Calculated properties

With DFT (PBEsol), we obtain for neutral antisite Pd on the Au sublattice in Fe2Pd5Au (space group Pbam) (32 atoms/cell) a D(E) averaged from about 0.4 eV below to about 0.4 eV above EF of 1.042 states/eV per atom, a DOS spin polarization near EF of -59.33 %, a net spin magnetisation per cell of 33.63 Bohr magnetons and a highest spin moment of any atom of 3.338 Bohr magnetons. With rVV10, we obtain for a neutral Se vacancy defect in Ta3WS6Se2 (space group Imm2) (24-site supercell, all Δμ = 0 relative to the elemental phases) an energy of formation of 1.99 eV. Calculations on a La dopant on an Y site in YAlGe (space group I4/mmm) (1 of 10 replaced) with DFT-LDA yield a D(E) averaged from about 0.4 eV below to about 0.4 eV above EF of 0.454 states/eV per atom. With optB88-vdW, we obtain for Sr4CaAl9 (space group R-3m) a D(E) averaged from about 0.4 eV below to about 0.4 eV above EF of 0.447 states/eV per atom. With GAM, we obtain for a Ca dopant on a Mg site in MgMoRh2 (space group P4/mmm) (1 of 8 replaced) a D(E) averaged from about 0.4 eV below to about 0.4 eV above EF of 0.754 states/eV per atom. Calculations on a neutral Nb vacancy in Nb3Zn (space group Pm-3n) (32-atom cell, Zn-rich) with r2SCAN+SOC (remark: doubtful: it includes the strain energy of another functional's geometry) yield an energy of formation of 1.95 eV. Calculations on Ti3Nb2Al2 (space group R-3m) with DFT-LDA yield a cell volume per atom of 16.1 Å^3/atom. With DFT (PBEsol), we obtain for Sr2MgPt2Sn3 (space group Cm) an incompressibility of 60 GPa. With mBEEF, we obtain for OsTlOCl4 (space group C2/m) a D(E) averaged from about 0.2 eV below to about 0.2 eV above EF of 0.430 states/eV per atom. Calculations on Sr3Zn6Ga3PbGe2 (space group Fmm2) with DFT (r2SCAN) yield a Pb–neighbour distance averaged over the 5 closest atoms of 2.807 Å. With DFT (PBEsol), we obtain for a (101) film of NiCuIn4 (approx. thickness: 7 Å, orientation: {111} (parent cubic basis), substitution: Al for outermost In) an avg. NN distance rNN of 2.534 Å, a geometric thickness (center to center of the outermost atoms) of 4.242 Å and a substituent–host NN distance in the slab of 2.460 Å. Calculations on the Ba5SnS6 (010) surface (space group C2/m) (t_film = 19.9 Å) with SCAN+rVV10 yield a computed direct band gap of 2.283 eV.